1. HBr-covered rutile TiO₂(110) (5.2 HBr/nm², initially bare), 1.15 nm² cell: r2SCAN+rVV10 (remark: from a provisional projection; sensitive to the slab's thickness) mean Br-Ti ICOHP (added Br bonded to 1 Ti) -2.43 eV, mean Br-Ti bond order ICOBI (added Br bonded to 1 Ti) 0.49